* As₂S₃ (arsenic trisulfide), 2D slab, in-plane uniaxial ε = -2%, ⊥ shortest lattice translation: DFT (PBEsol) in-plane strain perpendicular to the loading direction 2.219 %
* VReSe₂S₂, 2D slab, in-plane uniaxial ε = +0.5%, ⊥ shortest lattice translation: DFT (PBE) in-plane strain perpendicular to the loading direction -0.114 %
* W₃S₄Se₂, 2D slab, uniaxial strain εxx = -1.5%, x ∥ shortest lattice vector: DFT (PBEsol) in-plane strain perpendicular to the loading direction 0.288 %
* TiBr₃ (titanium tribromide), 2D slab, uniaxial strain εxx = +1.5%, x ∥ shortest lattice vector: DFT (PBEsol) in-plane strain perpendicular to the loading direction -0.262 %
* Ge₂PBr, 2D slab, uniaxial strain εxx = +1.2%, x ∥ shortest lattice vector: DFT (PBE) in-plane strain perpendicular to the loading direction -0.382 %
* Cr₃CoS₄Br₄, 2D slab, uniaxial strain εxx = +2.4%, x ∥ shortest lattice vector: DFT (PBEsol) in-plane strain perpendicular to the loading direction -0.258 %
* TaWS₄, 2D slab, in-plane uniaxial ε = -1.5%, ⊥ shortest lattice translation: DFT (PBEsol) in-plane strain perpendicular to the loading direction 0.404 %
* WMoSe4, sheet, +2.4% uniaxial strain in its plane, at right angles to a shortest lattice vector: DFT (PBEsol) in-plane strain perpendicular to the loading direction -0.422 %